Calculated properties

| crystal | space group | theory | remark | result |
|---|---|---|---|---|
| BaAgTeF | P4/nmm | HSE06 | - | valence-band N_v*K* at the HSE06 level 2.5; HSE06 hole effective mass along the lightest direction 0.39 m₀; min[E_VB1(k) − E_VB2(k)] for the top two valence bands near the VBM (HSE06) 0.35 eV; assured N_v*K* for holes (HSE06) 2.5; assured valence-band density of states effective mass at the HSE06 level 1.05 m₀ |
| ordered CdGe0.5Si0.5As2 | I-4 | HSE06 | - | valence-band N_v*K* at the HSE06 level 1.1; HSE06 hole effective mass along the lightest direction 0.16 m₀; HSE06-calculated hole mass m_h along the highest-mass direction 0.42 m₀; min[E_VB1(k) − E_VB2(k)] for the top two valence bands near the VBM (HSE06) 0.18 eV; assured N_v*K* for holes (HSE06) 1.1; assured valence-band density of states effective mass at the HSE06 level 0.29 m₀ |
| SrAg2SiS4 | I222 | HSE06 | - | valence-band N_v*K* at the HSE06 level 1.1; HSE06 hole effective mass along the lightest direction 0.30 m₀; HSE06-calculated hole mass m_h along the highest-mass direction 0.72 m₀; min[E_VB1(k) − E_VB2(k)] for the top two valence bands near the VBM (HSE06) 1.76 eV; assured N_v*K* for holes (HSE06) 1.1; assured valence-band density of states effective mass at the HSE06 level 0.43 m₀ |
| platinum tin sulfide PtSnS | P2_13 | HSE06 | - | valence-band N_v*K* at the HSE06 level 6.6; HSE06 hole effective mass along the lightest direction 0.36 m₀; HSE06-calculated hole mass m_h along the highest-mass direction 0.36 m₀; min[E_VB1(k) − E_VB2(k)] for the top two valence bands near the VBM (HSE06) 0.31 eV; assured N_v*K* for holes (HSE06) 6.6; assured valence-band density of states effective mass at the HSE06 level 1.26 m₀ |
| ordered ZnSnSb1.5P0.5 | C2 | HSE06 | - | valence-band N_v*K* at the HSE06 level 1.2; HSE06 hole effective mass along the lightest direction 0.10 m₀; HSE06-calculated hole mass m_h along the highest-mass direction 0.83 m₀; min[E_VB1(k) − E_VB2(k)] for the top two valence bands near the VBM (HSE06) 0.11 eV; assured N_v*K* for holes (HSE06) 1.2; assured valence-band density of states effective mass at the HSE06 level 0.21 m₀ |
| thallium mercury tin telluride Tl2HgSnTe4 | I-42m | HSE06 | - | valence-band N_v*K* at the HSE06 level 1.3; HSE06 hole effective mass along the lightest direction 0.39 m₀; HSE06-calculated hole mass m_h along the highest-mass direction 1.81 m₀; min[E_VB1(k) − E_VB2(k)] for the top two valence bands near the VBM (HSE06) 0.41 eV; assured N_v*K* for holes (HSE06) 1.3; assured valence-band density of states effective mass at the HSE06 level 0.63 m₀ |
| DyCuOSe | P4/nmm | HSE06 | without spin-orbit coupling | valence-band N_v*K* at the HSE06 level 5.6; HSE06 hole effective mass along the lightest direction 0.53 m₀; HSE06-calculated hole mass m_h along the highest-mass direction 2.25 m₀; min[E_VB1(k) − E_VB2(k)] for the top two valence bands near the VBM (HSE06) 0.00 eV; assured N_v*K* for holes (HSE06) 5.6; assured valence-band density of states effective mass at the HSE06 level 2.23 m₀ |
| copper zinc gallium telluride CuZn2GaTe4 | I-42m | HSE06 | - | valence-band N_v*K* at the HSE06 level 1.5; HSE06 hole effective mass along the lightest direction 0.42 m₀; HSE06-calculated hole mass m_h along the highest-mass direction 0.42 m₀; min[E_VB1(k) − E_VB2(k)] for the top two valence bands near the VBM (HSE06) 0.02 eV; assured N_v*K* for holes (HSE06) 1.5; assured valence-band density of states effective mass at the HSE06 level 0.55 m₀ |